First-principles data

At the rev-vdW-DF2 level, atomic iodine adsorbed on the Si-terminated (210) surface of TiSi (b < c < a setting) shows a shortest interfacial I–Ti bond, adsorbate I to surface Ti of 2.83 Å. At the GGA-PBEsol level, off-center P on Nb's site in NbSi2 in P6222 (remark: not checked against measurements) shows a formation energy relative to the most stable P site in the extreme Nb-rich limit, where a native defect has zero formation energy of 6.62 eV, a formation energy relative to the most stable P site in the extreme Si-rich limit, where a native defect has zero formation energy of 0.07 eV and a relative formation energy of P (most stable site = 0) at chemical potentials midway between the two limits of 3.35 eV. According to r2SCAN+rVV10, the reaction P (adatom) + Si (top layer) → P (top layer) + Si (adatom) (incorporation of an adatom) on clean Si(001)-2×1, strained by +1.5% in its plane (2.44 nm² cell) has a ⟨r⟩ of the P–host bonds with P in the adatom position of 2.28 Å and a mean P-host bond distance (P in the surface layer) of 2.31 Å. According to r2SCAN on r2SCAN+rVV10 geometries, 2H-stacked WS$_2$ (P63/mmc) in which chlorine substitutes for 1.56% of the sulfur atoms (impurity density 5.7×10²⁰ cm⁻³) (layered bulk, periodic dopants (q = 0), undoped r2SCAN+rVV10 cell, w/o SOC) (remark: not checked against measurements) has a doping-induced valence band edge shift (aligned at the host cores) of -0.024 eV, a Bloch spectral weight of the VB edge of 99 %, a proportion of the VBM wavefunction residing on Cl of 0.2 %, a VB edge exchange splitting (minority spin minus majority spin) of 0.003 eV, a host-core-aligned shift of the conduction band minimum (CBM) with doping of -0.081 eV and a spectral weight retained by the conduction band edge of 85 %. According to r2SCAN+rVV10, the band of the twist of BH2 bonded to two Ge (one mode per cell) at the reacting site after the step BH3(g) + H* → BH2* + H2(g) (at a surface Ge atom next to Ge) on Si(001)-(2×1):H surface (A$_{cell}$ = 2.4 nm²) (remark: not checked against measurements; this method's intensities are noisy on Si and Ge, and weak ones by twofold or more; the product may have lower forms) has an out-of-plane IR intensity per cell of 0.1 km/mol. At the r2SCAN + Landauer transport level, the hcp Ru Σ7 (21-30)[0001] symmetric tilt GB with Cl at the boundary (substituted for Ru, areal solute concentration 1.64 atoms/nm²) (remark: this method missed its lab check on pure metals' clean boundaries) shows a RA_doped − RA_clean of 0.181 fΩ m², a RA product of 0.757 fΩ m², a mean reflection coefficient for electrons of 52.6 % and a conductance per area from the Landauer formula of 0.6951 ×10¹⁵ S/m². According to HSE06 on r2SCAN geometries, an O atom (bonded to 2 In and 1 Zn; 3.63 Å from the defect) at an O vacancy (charge +2; the missing O was bonded to 2 In and 1 Ga; nearest metals Ga at 1.9 Å, In at 2.4 Å, In at 2.6 Å, Ga at 3.5 Å and Ga at 3.5 Å) in amorphous InGaZnO4 (cooled at 270 K/ps) (remark: such values missed their lab check; a learned potential made the glass) has a NQCC C_Q for ¹⁷O of 5.48 MHz. According to LAK, ScRe$_2$O$_6$ in P2$_1$/c, #14 (r2SCAN-relaxed structure, b < c < a) has a Fermi velocity averaged over the Fermi surface of 2.64 ×10⁵ m/s. According to r2SCAN on r2SCAN+rVV10 geometries, a surface Rh atom (bonded to 9 Rh, and to N and Hf of the adsorbate; 0.2 Å above the adsorbate-free surface's top heavy atom; one of 3 alike) beside intact adsorbed Hf(NMe2)4 on clean Rh(111) surface (coverage = 1.01/nm2) has a ground-state QTAIM charge of Rh of -0.02 e and a final-state partial charge on Rh from Bader analysis, including the charge of the core hole of -0.11 e. At the GGA-PBEsol level, random vacancies on the N sublattice of zirconium nitride (ZrN) in Fm-3m, #225 (6% of N sites, equivalent to 2.9 per 100 total lattice sites) shows a typical nearest-neighbour N–N separation of 3.21 Å, a typical nearest-neighbor distance from N to Zr of 2.26 Å and a typical nearest-neighbour Zr–Zr separation of 3.17 Å. At the r2SCAN+rVV10 level, polar orthorhombic HfO$_2$ with Ti substituting for 6.25% of the cations (uniform switching through the tetragonal structure, (111) film, ε$_{biax}$ = +3%, one quasirandom Hf$_{30}$Ti$_2$O$_{64}$ cell) shows an average displacement of the anions with respect to the cations of 0.457 Å and an effective charge of an anion over its travel of -1.92 e. At the r2SCAN+rVV10 on r2SCAN geometries level, an Ru atom inserted into amorphous Ta$_2$O$_5$ (charge state +1, E$_F$ at midgap, averaged over the lowest-energy site of each cell) (remark: not checked against measurements; a learned potential made the glass) shows a solution energy with bulk ruthenium as the reference state of 1.65 eV and a formation energy with μ_Ru set to the energy of an isolated Ru atom of -5.02 eV. According to PBEsol ΔSCF on r2SCAN+rVV10 geometries, a C atom (in C16H41HfN4; bonded to 3 H and C; C-C 1.52 Å) of reacted Hf(NEt2)4 (turned into C16H41HfN4 (with H from the slab, on O)) on non-crystalline SiO$_2$ carrying 4.1 OH per nm² of surface (coverage = 0.34/nm2) (remark: its lab check passed, but had no case like this; one small patch, and a learned potential made the glass; the surface is metastable, as it has a lower form; other products may be lower) has a BE(C 1s) relative to E$_{vac}$ of the surface prior to adsorption (single-line experimental calibration) of 289.16 eV. According to r²SCAN, a Si vacancy with added 4 H near the interface of nitrided SiO2 on 4H-SiC(11-20) (2.2 Å deep in the 4H-SiC, measured from interface 1) (remark: one site in one model; the defect moves or rebonds away from this site; not checked against measurements) has a binding energy (positive if bound) relative to 4 separate atoms of interstitial H 6.8 Å into the 4H-SiC (Fermi level at the VBM of 4H-SiC) of 8.80 eV. According to r2SCAN-D4//ωB97X-D3(BJ), the gas-phase ion-pair dissociation e⁻ + AsH$_2$(SH) → AsH(SH)⁺ + H⁻ + e⁻ (remark: not checked against measurements) has a thermochemical threshold at 0 K of 10.25 eV. According to PBE0-D3(BJ)//ωB97X-D3(BJ), the gas-phase dissociative electron attachment e⁻ + ZnCl(NH2) → Zn(NH2) + Cl⁻ (remark: not checked against measurements) has a thermochemical threshold at 0 K of 1.01 eV. At the r2SCAN+rVV10 level, the reaction Si-N + CH3OH → Si-OCH3 + H-N of one molecule with one Si-N bond in amorphous Si$_{36}$N$_{22}$C$_{28}$H$_{54}$ (SiCN:H, [H] = 39 at.%) (at one 1.76 Å bond picked as typical, with the attacked Si bonded to 4 N, and the leaving N to 1 H and 2 Si at angles of 112° and 113° to the bond, with the molecule beside it, before it reacts) (remark: the glass is a bond-switching model) shows a distance of the departing nitrogen atom from the attacked silicon atom of 1.76 Å, an internuclear distance r between the attacked silicon and the oxygen of the attacking molecule of 7.47 Å, an internuclear distance r from the transferred H to the O of the attacking molecule of 0.98 Å and a leaving N–transferred H separation of 6.29 Å. According to rev-vdW-DF2//r2SCAN+rVV10, the reaction Zn(CH3)* + F* → ZnF(CH3)(g) at the added Zn atom (originally bonded to 5 F) on ZnF$_2$(110) with one added ZnF$_2$ unit (A = 1.65 nm² per surface cell) (remark: not checked against measurements) has an energy change on desorption of the etch product of 1.38 eV. According to r2SCAN+rVV10, Hf$_{0.5}$Zr$_{0.5}$O$_2$ in the tetragonal P42/nmc structure with Ba replacing 3.12% of the cations, charge-balanced by vacancies on 1.56% of the O sites (in-plane lattice fixed to the polar phase's (001) plane at +3% biaxial strain, most stable orientation of this phase, one Zr$_{16}$Hf$_{15}$BaO$_{63}$ special quasirandom structure) (remark: not checked against measurements; the tetragonal cell is distorted, and is tetragonal only on average) has a shortest edge length of the pseudo-cubic unit cell of 5.062 Å, a middle pseudocubic lattice parameter of 5.194 Å and a longest pseudocubic axis of 5.430 Å. At the PBEsol ΔSCF on HSE06 geometries level, an Al atom (bonded to 6 O at 1.84 to 2.00 Å; 2.1 Å into the amorphous Al2O3 from the interface) in a stack of Al$_2$O$_3$-covered, indium-terminated InP(001) (remark: atoms' shifts narrowly missed their lab check; one small model of the interface; the frozen core made Al's shifts 12% off in test molecules) shows an Al 2p binding energy shift relative to the average inside the amorphous Al$_2$O$_3$ of -0.06 eV, an initial-state Al 2p core-level shift with respect to the average line position inside the a-Al$_2$O$_3$ of 0.14 eV and a total minus initial-state Al 2p core-level shift (both relative to the mean line inside the amorphous Al$_2$O$_3$) of -0.20 eV. According to RPBE ΔSCF on r2SCAN+rVV10 geometries, an N atom (bonded to 2 C, and to Al and Ru of the surface) of intact adsorbed pyridine on clean RuAl(110) surface (coverage = 1.00/nm2) (remark: its lab check passed, but had no case like this) has an E$_B$(N 1s) (E$_F$ = 0, calibrated to one experimental line) of 398.39 eV. According to ωB97M-V//ωB97X-D3(BJ), gaseous ZnMe2(thf) (name: dimethyl(tetrahydrofuran)zinc) has a C(2p) character of the hole left by vertical ionisation of 86 %, a C(2s) character of the hole left by vertical ionisation of 7 %, a proportion of the orbital vacated on vertical ionisation lying outside the occupied shells of the free atoms of 5 % and an RMS radius of the orbital vacated by vertical ionization of 2.0 Å. According to LAK on r2SCAN geometries, a Zn atom (neighbours O at 1.94, 2.02 and 2.03 Å; H at 1.65 Å; nearest metal Zn at 2.87 Å; 1.65 Å from the defect) at interstitial H (charge -1; as H on metal; nearest metals Zn at 1.7 Å, In at 1.8 Å, Zn at 2.6 Å, Zn at 3.1 Å and Ga at 3.2 Å) in amorphous indium gallium zinc oxide with an atomic ratio of In:Ga:Zn = 5:1:3 (remark: such values missed their lab check; a learned potential made the glass; usually not the lowest form at this charge) has a zinc-67 quadrupolar coupling C_Q of 24.4 MHz and a quadrupole asymmetry parameter η of 0.19. According to ωB97M-V//ωB97X-D3(BJ), the gas-phase dissociation SiH3(Me-amd) → SiH3 + Me-amd (Me-amd: N,N'-dimethylacetamidinato) (remark: not checked against measurements) has a BDE(0 K) of 3.95 eV.